Computed values

Formula  System  Theory  Remark  N_s↑ − N_s↓ in the atom's PAW sphere [electrons]  p contribution to the atom's net spin in its projector augmented-wave (PAW) sphere [electrons]  on-site d spin population (PAW sphere) [electrons]
amorphous InGaZnO4 of low density (5.24 g/cm³)  Ga atom (neighbours O at 1.81, 1.82 and 1.85 Å; nearest metal Zn at 3.05 Å; 1.92 Å from the defect) at an O vacancy (charge +1; the missing O was bonded to 2 Ga and 2 Zn; nearest metals Ga at 1.7 Å, Ga at 1.9 Å, Zn at 2.5 Å, Zn at 3.3 Å and Zn at 3.7 Å)  HSE06 on r²SCAN geometries  a learned potential made the glass; this form is never the stable one in HSE06  0.031  0.054  0.016